Computed values

formula  space group  functional  remark  enthalpy of formation [eV per atom]
rhombohedral ordered Cd0.8Hg0.2S  R3m  WC  doubtful: it includes the strain energy of another functional's geometry  -0.56
half-Heusler NiZnSb  -  hybrid DFT (HSE06)  doubtful: it includes the strain energy of another functional's geometry  -0.31
rhombohedral ordered CdAl0.5In1.5O4  R-3m  DFT-PBEsol  -  -1.73
Sc3S4  C2/m  DFT-PBEsol  -  -2.05
tetragonal NbAlO4  I41md  SCAN  doubtful: it includes the strain energy of another functional's geometry  -3.13
orthorhombic ordered K2Si0.5Ge0.5As2  I222  DFT (r2SCAN)  -  -0.56
BaAg2SiSTe3  Cm  hybrid DFT (HSE06)  -  -0.74
Ti5NbC3  P31m  TPSS  doubtful: it includes the strain energy of another functional's geometry  -0.66
Li2ZrI6  R-3  rVV10  -  -1.42
Pb4GeSn3  Cm  PET-OMat-S (machine-learned potential)  -  0.19
LiSe5S3  P1  rVV10  -  -0.14
tetragonal ordered Hf1.5Ti0.5Rh  P4mm  DFT (r2SCAN)  -  -0.63